First-principles data

1. HfO2 (Pca21), O_i-Ti_Hf, charge +1, spin 1/2, about C1 symmetry, nucleus: O with 3 Hf at 2.05 to 2.13 Å and 1 Ti at 2.70 Å, 2.52 Å from the atom with the most spin: HSE06 (remark: this charge is never the stable one; the electron may be partly the host's own) isotropic hyperfine parameter a for ¹⁷O -7.64 MHz, ¹⁷O anisotropic HFCC A_aniso (A∥ = A_iso + 2A_aniso) -4.22 MHz, ¹⁷O C_Q -0.90 MHz, EFG asymmetry parameter η 0.45, spin density integrated over the atom's Voronoi cell 0.022 electrons, N_s↑ − N_s↓ in the atom's PAW sphere 0.001 electrons
2. alpha-Al2O3 (R-3c), Ca_Al center, charge +1, spin 1, about C1 symmetry, nucleus: O with 3 Al at 1.86 to 1.95 Å, 1 O at 2.14 Å and 1 Ca at 2.16 Å, 2.14 Å from the atom with the most spin: PBEsol on HSE06 geometries isotropic hyperfine parameter a for ¹⁷O -20.8 MHz, ¹⁷O anisotropic HFCC A_aniso (A∥ = A_iso + 2A_aniso) -29.4 MHz, ¹⁷O C_Q -4.83 MHz, spin density integrated over the atom's Voronoi cell 0.364 electrons